Ba2TiZrO6 in P4/mmm (+2% [100] uniaxial strain) was studied in HSE06+D3(BJ), where its theoretical smallest direct gap equals 3.767 eV.

Na2ZnHfO4 in C2/m (+2.4% [010]/[100] shear strain) was studied in PBE0, where its theoretical smallest direct gap equals 5.801 eV.

beta-MoSi2 in P6222 was studied in DFT-HSE06, where its theoretical smallest direct gap equals 1.142 eV.

In the lab, unstrained ZnS (β, F-43m) shows a band gap of 3.6 eV (0 K). Within mBJ, 15R-zinc sulfide (-1.2% [11-20] uniaxial strain) is found to have a theoretical smallest direct gap of 3.795 eV.

GeSi3 in Imm2 was studied in DFT-r2SCAN, where its theoretical smallest direct gap equals 0.822 eV.

When CaTiO3 (orthorhombic perovskite, Pnma) is measured, the smallest direct gap is 3.5 eV (Gamma-Gamma, approximate). Within RPBE, tetragonal CaTiO3 in I4/mcm is found to have a theoretical smallest direct gap of 2.199 eV.

A two-dimensional (2D) nanosheet of PbSe (lead selenide) was studied in PW91, where its theoretical smallest direct gap equals 1.402 eV.

In experiments on unstrained H2O (ice, P63/mmc), the optical gap is 7.4 eV (ultraviolet absorption edge). Within revPBE+D3, ice VIII (water) in I4_1/amd (under biaxial strain of +0.5% in the (001) plane) is found to have a theoretical smallest direct gap of 6.001 eV.

Within WC, CdZnS2 in P3m1 is found to have a theoretical smallest direct gap of 1.224 eV.

Pb2ZrTiO6 (PZT 50/50) in Fm-3m was studied in DFT-HSE06, where its theoretical smallest direct gap equals 3.880 eV.

In the lab, ZrO2 (tetragonal, P42/nmc) shows a smallest direct gap of 5.87 eV (film, nanostructure, 5 nm layers in Al2O3 nanolaminate, Al2O3 absorption subtracted, optical transmission and reflection). ZrO2 (zirconia) in P4_2/nmc was studied in GW (G0W0 from LDA), where its theoretical smallest direct gap equals 5.883 eV.

K2In2IClBr2 in P4mm (on the lattice of Tl2In2IClBr2) was studied in DFT-PBE, where its theoretical smallest direct gap equals 2.459 eV.

Al3P2As in Imm2 (+2.4% biaxial strain in the (001) plane, other dimensions held) was studied in GW (G0W0 from PBE), where its theoretical smallest direct gap equals 2.384 eV.

ZnGaPS in R3m (under biaxial strain of -1.5% in the (0001) plane) was studied in GW (G0W0 from PBE), where its theoretical smallest direct gap equals 2.800 eV.

MoWSSe3 in P3m1 (+3% [0001] uniaxial strain) was studied in GLLB-SC, where its theoretical smallest direct gap equals 1.276 eV.

When LaAlO3 (perovskite, R-3c) is measured, the band gap is 5.6 eV. LaAlO3 (lanthanum aluminate) in I4/mcm was studied in GW (G0W0 from PBE), where its theoretical smallest direct gap equals 4.928 eV.